{"compound": "amorphous InGaZnO4 with a low mass density of 5.24 g cm⁻³", "system": "O atom (bonded to 1 In, 1 Ga and 1 Zn; 2.92 Å from the defect) at an O vacancy holding one H (charge -1; as H on metal; the missing O was bonded to 1 In, 1 Ga and 1 Zn; nearest metals Ga at 1.7 Å, Zn at 1.9 Å, Zn at 2.9 Å, In at 3.2 Å and In at 3.6 Å)", "method": "LAK on r2SCAN geometries", "remark": "such values missed their lab check; a learned potential made the glass; it may ionize in a larger cell; metals trap two of the electrons, and in HSE06 such forms are almost never as stable as charge +1", "¹⁷O QCC (C_Q) [MHz]": 4.23}
{"compound": "amorphous SiO2 with 4.1 OH groups/nm²", "system": "C atom (in C3H8HfN; bonded to 3 H and C) of the adsorbed product of the step O-H* + (O)2Hf(NEtMe)2* → (O)3Hf(NEtMe)* + HNEtMe (earlier: Hf(NEtMe)4 binds at O-H and loses NEtMe as HNEtMe, then the grafted group loses NEtMe as HNEtMe to another O-H), adsorbed at an areal density of 0.69/nm²", "method": "HSE06 ΔSCF on r2SCAN+rVV10 geometries", "remark": "its lab check passed, but had no case like this; one small patch, and a learned potential made the glass; the surface is metastable, as it has a lower form; the product may have lower forms", "C 1s XPS peak position on a binding-energy scale zeroed at the adsorbate-free surface's vacuum level and calibrated with one measured line [eV]": 290.46}